Crystal, Space group, Theory, 193 nm extinction ratio as a wire-grid polarizer [dB], Transmission of the wire grid at 193 nm [%]
MgPdO3, R-3, "Meep, on r²SCAN with the gap of HSE06", 17.9, 31